Simulation summary

In the lab, S (S8 molecular solid, Fddd) at ambient pressure shows a density of 2.07 g/cm³ (298 K). With HSE06+D3, we obtain for monoclinic S (sulphur) [C2/c] (at 2 GPa) a lattice constant a of 12.32 Å, a cell parameter along the b axis of 9.997 Å, a lattice constant c of 7.996 Å, a crystallographic density D_x of 2.277 g/cm³, an average nearest-neighbor distance ⟨d_NN⟩ of 2.019 Å and a d_min(S–first shell) of 2.008 Å.

Calculations on rhombohedral N3Nb2V [R32] (+0.8% uniaxial strain along [1-100]) with GGA-PBEsol yield an average volume per atom of 10.0 A^3/atom.

Calculations on trigonal Fe2Pt [P-3m1] (at 10 GPa) with r²SCAN yield a net spin moment of 2.17 Bohr magnetons per atom.

Calculations on tetragonal Pb2ZnWO6 (lead zinc tungstate) [I4/m] with MACE-MPA-0 (machine-learned potential) (remark: without LO-TO splitting) yield a highest Γ-point phonon frequency of 776 cm-1.

Calculations on monoclinic BBrClI [P2_1/m] (+1% biaxial strain in the (010) plane) with PBE0 yield a computed E_g (direct) of 5.442 eV.

Calculations on tetragonal Ca2LiO6Ru [I4/m] (+1.6% uniaxial strain along [110]) with PBEsol+SOC yield a computed bandgap energy of 0.00 eV.

Calculations on tetragonal AlCaPt2Si [P4/nmm] with GGA-PBEsol yield a formation energy from the elements of -1.02 eV atom⁻¹.

With GGA-PBEsol, we obtain for trigonal Co7Ir2Ru3 [P3m1] a N(E) within ~0.4 eV of E_F of 1.132 states/eV per atom, a spin polarisation in the vicinity of the Fermi level of -10.52 % and a highest spin moment of any atom of 1.766 Bohr magnetons.

Calculations on trigonal GeS7Se3Sn4 [P3m1] with HSE yield a computed bandgap energy of 0.75 eV.

Calculations on tetragonal OPPtY [P4/nmm] (on the lattice of LaPtPO) with GGA-PBEsol yield a N(E) within ~0.2 eV of E_F of 0.337 states/eV per atom.

In the lab, SnS2 (berndtite, P-3m1) shows a bulk modulus of 29 GPa (single crystal, isothermal, linear P-V fit to 5 GPa, static compression). With r²SCAN+rVV10, we obtain for rhombohedral SnS2 (tin(IV) sulfide) [R-3m] a bulk modulus K of 36 GPa.

Calculations on trigonal CuO2Zn [P3m1] (+2% uniaxial strain along [1-100], other dimensions held) with r²SCAN+rVV10 yield a N(E) within ~0.2 eV of E_F of 0.707 states/eV per atom and an average Fermi velocity of 2.103 10⁵ m/s.

Calculations on Mg2In3 [R-3m] with TPSS yield a N(E) within ~0.2 eV of E_F of 0.365 states/eV per atom.

With r²SCAN+D3(BJ), we obtain for TeSbCl [P3m1] a Hill-averaged shear modulus G_H of 14.47 GPa, an isotropic Young's modulus in the Voigt–Reuss–Hill (VRH) scheme of 36.42 GPa, an elastic stiffness coefficient c11 of 63.06 GPa, an elastic stiffness coefficient c12 of 16.98 GPa and an elastic stiffness coefficient c13 of 13.86 GPa.

Calculations on orthorhombic CFN [Pmmn] with HSE06+D3 yield a computed bandgap energy of 7.20 eV.

With GGA-PBEsol, we obtain for PbZn4S3Se2 [Imm2] a formation energy from the elements of -0.62 eV atom⁻¹.